Simulation summary

La4MgSn12 (space group Im-3m)
functional: DFT-r2SCAN
average La Bader charge: 1.40 e
average Mg Bader charge: 1.53 e
average Sn Bader charge: -0.59 e